Computed values

| Compound | System | Functional | Remark | Result |
|---|---|---|---|---|
| reaction step from MoO2I2* and BH2* to MoO2I* and BH2I* on the Mo(110) facet | - | RPBE//rev-vdW-DF2 | no saddle, and the path may rise further; a reactant or product has no intact minimum | Ea along the proposed path (from separately adsorbed reactants) 1.47 eV |
| methylated amorphous SiO2 (a model of SiOCH), with 2.8 Si-CH3 and 1.4 OH per nm² | bis(cyclopentadienyl)ruthenium adsorbed on a full inhibitor layer of acetic acid (bound by AcOH + OH* → C2H3O2* + H2O; 0.7 per nm²), 1.45 nm² cell | optB88-vdW//r²SCAN+rVV10 | not checked against measurements; one patch of a glass that a learned potential made; the slab may have a lower form | non-dissociative adsorption energy (negative if bound) -0.73 eV |